Simulation summary

SevenNet-0 (machine-learned potential) run on RuNiGe₂ [P2₁] finished: compression modulus = 133 GPa
DFT (LDA) run on Ag₂BiPO₆ [R3], -2.4% strain applied along the [0001] axis finished: average strain perpendicular to the loading direction = 0.883 %
DFT (LDA) run on BiAuNiSn [P3m1] finished: cell volume per atom = 20.0 Å³/atom
PET-OMat-S (machine-learned potential) run on Hf₂N₂S [P6₃/mmc], (0001) in-plane biaxial strain of -1.5% finished: cell volume per atom = 14.0 Å³/atom